DFT results

Within DFT (r2SCAN), monoclinic Al2La3Ge4 (#12) is found to have a principal EFG component V_zz at the Al site of -0.75 ×10²¹ V/m², an asymmetry parameter η of the Al EFG tensor of 0.68, a modulus of the aluminum nuclear quadrupole coupling e²Qq/h of 2.66 MHz and a maximum aluminum nuclear quadrupole resonance (NQR) frequency of 0.740 MHz.
tetragonal Ga7CuCa2 (#115) was studied in DFT (r2SCAN), where its principal EFG component V_zz at the Ca site equals -0.93 ×10²¹ V/m², its asymmetry parameter η of the Ca EFG tensor equals 0.98, its modulus of the calcium nuclear quadrupole coupling e²Qq/h equals 0.916 MHz, its maximum calcium nuclear quadrupole resonance (NQR) frequency equals 0.176 MHz, its principal EFG component V_zz at the Cu site equals -2.24 ×10²¹ V/m² and its asymmetry parameter η of the Cu EFG tensor equals 0.00.
Tl3OCl (P63/mmc) was studied in r2SCAN+rVV10, where its principal EFG component V_zz at the Cl site equals -2.63 ×10²¹ V/m², its asymmetry parameter η of the Cl EFG tensor equals 0.00, its modulus of the chlorine nuclear quadrupole coupling e²Qq/h equals 5.19 MHz and its maximum chlorine nuclear quadrupole resonance (NQR) frequency equals 2.59 MHz.
trigonal NpZnYO6 (#163) was studied in DFT (r2SCAN), where its principal EFG component V_zz at the Np site equals 6.91 ×10²¹ V/m², its asymmetry parameter η of the Np EFG tensor equals 0.00, its principal EFG component V_zz at the O site equals -3.22 ×10²¹ V/m², its asymmetry parameter η of the O EFG tensor equals 0.60, its modulus of the oxygen nuclear quadrupole coupling e²Qq/h equals 1.99 MHz and its maximum oxygen nuclear quadrupole resonance (NQR) frequency equals 0.562 MHz.
Within r2SCAN+rVV10, triclinic Mg5Al(OH)13·4H2O (#1) is found to have a principal EFG component V_zz at the Al site of -2.25 ×10²¹ V/m², an asymmetry parameter η of the Al EFG tensor of 0.80, a modulus of the aluminum nuclear quadrupole coupling e²Qq/h of 7.98 MHz and a maximum aluminum nuclear quadrupole resonance (NQR) frequency of 2.18 MHz.
tetragonal Fe2CaAs2 (#139) was studied in DFT (r2SCAN), where its principal EFG component V_zz at the As site equals -1.84 ×10²¹ V/m², its asymmetry parameter η of the As EFG tensor equals 0.20, its modulus of the arsenic nuclear quadrupole coupling e²Qq/h equals 13.8 MHz and its maximum arsenic nuclear quadrupole resonance (NQR) frequency equals 6.96 MHz.
C6H38B2MgN18 (R-3) was studied in r2SCAN+rVV10, where its principal EFG component V_zz at the Mg site equals -0.111 ×10²¹ V/m², its asymmetry parameter η of the Mg EFG tensor equals 0.00, its modulus of the magnesium nuclear quadrupole coupling e²Qq/h equals 0.535 MHz, its maximum magnesium nuclear quadrupole resonance (NQR) frequency equals 0.160 MHz, its principal EFG component V_zz at the B site equals -0.29 ×10²¹ V/m² and its asymmetry parameter η of the B EFG tensor equals 0.00.
Within DFT (r2SCAN), La5RhZn4 (P4/mmm) is found to have a principal EFG component V_zz at the Rh site of -1.89 ×10²¹ V/m² and an asymmetry parameter η of the Rh EFG tensor of 0.00.
Within DFT (r2SCAN), LiAgO2 (P42/mmc) is found to have a principal EFG component V_zz at the O site of -14.2 ×10²¹ V/m², an asymmetry parameter η of the O EFG tensor of 0.31, a modulus of the oxygen nuclear quadrupole coupling e²Qq/h of 8.80 MHz and a maximum oxygen nuclear quadrupole resonance (NQR) frequency of 2.59 MHz.
monoclinic Pd3NiCr (#15) was studied in DFT (r2SCAN), where its principal EFG component V_zz at the Cr site equals 1.06 ×10²¹ V/m², its asymmetry parameter η of the Cr EFG tensor equals 0.11, its modulus of the chromium nuclear quadrupole coupling e²Qq/h equals 3.83 MHz, its maximum chromium nuclear quadrupole resonance (NQR) frequency equals 1.92 MHz, its principal EFG component V_zz at the Ni site equals 1.13 ×10²¹ V/m² and its asymmetry parameter η of the Ni EFG tensor equals 0.47.
Within r2SCAN+rVV10, InTi4Te8 (R-3m) is found to have a principal EFG component V_zz at the In site of -2.55 ×10²¹ V/m², an asymmetry parameter η of the In EFG tensor of 0.00, a modulus of the indium nuclear quadrupole coupling e²Qq/h of 47.6 MHz and a maximum indium nuclear quadrupole resonance (NQR) frequency of 7.94 MHz.
tetragonal Ni4YP2 (#136) was studied in DFT (r2SCAN), where its principal EFG component V_zz at the Y site equals -3.61 ×10²¹ V/m², its asymmetry parameter η of the Y EFG tensor equals 0.16, its principal EFG component V_zz at the Ni site equals -1.60 ×10²¹ V/m², its asymmetry parameter η of the Ni EFG tensor equals 0.26, its modulus of the nickel nuclear quadrupole coupling e²Qq/h equals 6.27 MHz and its maximum nickel nuclear quadrupole resonance (NQR) frequency equals 3.17 MHz.
Within DFT (r2SCAN), orthorhombic ZnIr5Sc6 (#71) is found to have a principal EFG component V_zz at the Zn site of -1.54 ×10²¹ V/m², an asymmetry parameter η of the Zn EFG tensor of 0.10, a modulus of the zinc nuclear quadrupole coupling e²Qq/h of 4.55 MHz and a maximum zinc nuclear quadrupole resonance (NQR) frequency of 1.36 MHz.
Within DFT (r2SCAN), monoclinic ordered CaPtIn0.5Ga1.5 (#8) is found to have a principal EFG component V_zz at the In site of 7.73 ×10²¹ V/m², an asymmetry parameter η of the In EFG tensor of 0.66, a modulus of the indium nuclear quadrupole coupling e²Qq/h of 144 MHz and a maximum indium nuclear quadrupole resonance (NQR) frequency of 23.2 MHz.
orthorhombic WRhCr2O8 (#65) was studied in r2SCAN+U, where its principal EFG component V_zz at the W site equals -13.7 ×10²¹ V/m² and its asymmetry parameter η of the W EFG tensor equals 0.57.
Within r2SCAN+rVV10, cubic CdLi6I8 (#225) is found to have a principal EFG component V_zz at the Li site of 0.00 ×10²¹ V/m² and a principal EFG component V_zz at the Cd site of 0.00 ×10²¹ V/m².
tetragonal Ga6CuCa (#123) was studied in DFT (r2SCAN), where its principal EFG component V_zz at the Ca site equals 0.72 ×10²¹ V/m², its asymmetry parameter η of the Ca EFG tensor equals 0.00, its modulus of the calcium nuclear quadrupole coupling e²Qq/h equals 0.706 MHz, its maximum calcium nuclear quadrupole resonance (NQR) frequency equals 0.151 MHz, its principal EFG component V_zz at the Cu site equals 1.10 ×10²¹ V/m² and its asymmetry parameter η of the Cu EFG tensor equals 0.00.
NbCrB2 (Amm2) was studied in DFT (r2SCAN), where its principal EFG component V_zz at the Nb site equals 1.02 ×10²¹ V/m², its asymmetry parameter η of the Nb EFG tensor equals 0.19, its modulus of the niobium nuclear quadrupole coupling e²Qq/h equals 7.91 MHz, its maximum niobium nuclear quadrupole resonance (NQR) frequency equals 1.31 MHz, its principal EFG component V_zz at the Cr site equals -1.90 ×10²¹ V/m² and its asymmetry parameter η of the Cr EFG tensor equals 0.41.
hexagonal PdNiLa2Sb2 (#187) was studied in DFT (r2SCAN), where its principal EFG component V_zz at the La site equals -1.64 ×10²¹ V/m², its asymmetry parameter η of the La EFG tensor equals 0.00, its modulus of the lanthanum nuclear quadrupole coupling e²Qq/h equals 8.16 MHz, its maximum lanthanum nuclear quadrupole resonance (NQR) frequency equals 1.75 MHz, its principal EFG component V_zz at the Ni site equals 3.77 ×10²¹ V/m² and its asymmetry parameter η of the Ni EFG tensor equals 0.00.
Within DFT (r2SCAN), monoclinic SnMnCu2Se2S2 (#5) is found to have a principal EFG component V_zz at the S site of 10.9 ×10²¹ V/m², an asymmetry parameter η of the S EFG tensor of 0.03, a modulus of the sulfur nuclear quadrupole coupling e²Qq/h of 18.2 MHz and a maximum sulfur nuclear quadrupole resonance (NQR) frequency of 9.12 MHz.
cubic Pd2AgTe4 (#227) was studied in r2SCAN+rVV10, where its principal EFG component V_zz at the Ag site equals 0.00 ×10²¹ V/m², its principal EFG component V_zz at the Pd site equals -2.47 ×10²¹ V/m², its asymmetry parameter η of the Pd EFG tensor equals 0.00, its modulus of the palladium nuclear quadrupole coupling e²Qq/h equals 39.4 MHz, its maximum palladium nuclear quadrupole resonance (NQR) frequency equals 11.8 MHz and its principal EFG component V_zz at the Te site equals -0.21 ×10²¹ V/m².
Within DFT (r2SCAN), tetragonal InAg6Sb (#123) is found to have a principal EFG component V_zz at the In site of -1.42 ×10²¹ V/m², an asymmetry parameter η of the In EFG tensor of 0.00, a modulus of the indium nuclear quadrupole coupling e²Qq/h of 26.5 MHz, a maximum indium nuclear quadrupole resonance (NQR) frequency of 4.41 MHz, a principal EFG component V_zz at the Sb site of 2.83 ×10²¹ V/m² and an asymmetry parameter η of the Sb EFG tensor of 0.00.
Ti3C2O (C2/m) was studied in DFT (r2SCAN), where its principal EFG component V_zz at the O site equals -0.40 ×10²¹ V/m², its asymmetry parameter η of the O EFG tensor equals 0.28, its modulus of the oxygen nuclear quadrupole coupling e²Qq/h equals 0.246 MHz and its maximum oxygen nuclear quadrupole resonance (NQR) frequency equals 0.073 MHz.
Within DFT (r2SCAN), La6NiIr3 (P21/m) is found to have a principal EFG component V_zz at the Ni site of -3.75 ×10²¹ V/m², an asymmetry parameter η of the Ni EFG tensor of 0.28, a modulus of the nickel nuclear quadrupole coupling e²Qq/h of 14.7 MHz and a maximum nickel nuclear quadrupole resonance (NQR) frequency of 7.44 MHz.
Within r2SCAN+U, rhombohedral NiTi2P3O12 (#167) is found to have a principal EFG component V_zz at the Ni site of 0.071 ×10²¹ V/m², an asymmetry parameter η of the Ni EFG tensor of 0.00, a modulus of the nickel nuclear quadrupole coupling e²Qq/h of 0.278 MHz, a maximum nickel nuclear quadrupole resonance (NQR) frequency of 0.139 MHz, a principal EFG component V_zz at the Ti site of -4.32 ×10²¹ V/m² and an asymmetry parameter η of the Ti EFG tensor of 0.00.
Tutton salt Tl2Mg(SeO4)2·6H2O was studied in DFT (r2SCAN), where its principal EFG component V_zz at the Se site equals -1.70 ×10²¹ V/m² and its asymmetry parameter η of the Se EFG tensor equals 0.50.
Within r2SCAN+U, monoclinic VBiSbO6 (#15) is found to have a principal EFG component V_zz at the Bi site of -12.6 ×10²¹ V/m², an asymmetry parameter η of the Bi EFG tensor of 0.80, a modulus of the bismuth nuclear quadrupole coupling e²Qq/h of 129 MHz, a maximum bismuth nuclear quadrupole resonance (NQR) frequency of 20.3 MHz, a principal EFG component V_zz at the V site of 7.21 ×10²¹ V/m² and an asymmetry parameter η of the V EFG tensor of 0.06.
Within r2SCAN+rVV10, monoclinic GdK3Cl6 (#14) is found to have a principal EFG component V_zz at the Gd site of 1.80 ×10²¹ V/m², an asymmetry parameter η of the Gd EFG tensor of 0.79, a modulus of the gadolinium nuclear quadrupole coupling e²Qq/h of 55.2 MHz and a maximum gadolinium nuclear quadrupole resonance (NQR) frequency of 30.3 MHz.
rhombohedral SbAs2P (#160) was studied in r2SCAN+rVV10, where its principal EFG component V_zz at the Sb site equals -11.7 ×10²¹ V/m², its asymmetry parameter η of the Sb EFG tensor equals 0.00, its modulus of the antimony nuclear quadrupole coupling e²Qq/h equals 153 MHz, its maximum antimony nuclear quadrupole resonance (NQR) frequency equals 46.0 MHz, its principal EFG component V_zz at the P site equals -1.71 ×10²¹ V/m² and its asymmetry parameter η of the P EFG tensor equals 0.00.
monoclinic Be2CaRb2S4 (#12) was studied in DFT (r2SCAN), where its principal EFG component V_zz at the Rb site equals -3.99 ×10²¹ V/m², its asymmetry parameter η of the Rb EFG tensor equals 0.07, its modulus of the rubidium nuclear quadrupole coupling e²Qq/h equals 12.9 MHz, its maximum rubidium nuclear quadrupole resonance (NQR) frequency equals 6.44 MHz, its principal EFG component V_zz at the Ca site equals 4.13 ×10²¹ V/m² and its asymmetry parameter η of the Ca EFG tensor equals 0.21.
Within DFT (r2SCAN), tetragonal Zn4Ni2Co (#139) is found to have a principal EFG component V_zz at the Co site of -2.14 ×10²¹ V/m², an asymmetry parameter η of the Co EFG tensor of 0.11, a modulus of the cobalt nuclear quadrupole coupling e²Qq/h of 21.7 MHz, a maximum cobalt nuclear quadrupole resonance (NQR) frequency of 4.65 MHz, a principal EFG component V_zz at the Ni site of -0.75 ×10²¹ V/m² and an asymmetry parameter η of the Ni EFG tensor of 0.41.
Within DFT (r2SCAN), orthorhombic Zn8Au3Cu (#69) is found to have a principal EFG component V_zz at the Cu site of 3.16 ×10²¹ V/m², an asymmetry parameter η of the Cu EFG tensor of 0.46, a modulus of the copper nuclear quadrupole coupling e²Qq/h of 16.8 MHz and a maximum copper nuclear quadrupole resonance (NQR) frequency of 8.71 MHz.